crystal  symmetry  functional  rhodium 4d density of states at the Fermi energy per eV per rhodium atom  nickel 3d density of states at the Fermi energy per eV per nickel atom  germanium 4s density of states at the Fermi energy per eV per germanium atom  germanium 4p density of states at the Fermi energy per eV per germanium atom
NiRh₂Ge  #69  r²SCAN  0.81  0.88  0.11  0.14